Calculated properties

Ti2NiPtAl10 (I4/mmm) | LDA (remark: doubtful: it includes the strain energy of another functional's geometry) | enthalpy of mixing ΔH_mix from the P4/mmm end members TiNiAl5 and TiPtAl5 1.472 meV/atom